First-principles data

| Crystal | Symmetry | Case | Functional | E_f [eV/atom] |
|---|---|---|---|---|
| L10 TaIr | - | - | SOGGA | -0.59 |
| ZnSiSbAs | I2_12_12_1 | 1/1 SL | PBEsol | -0.02 |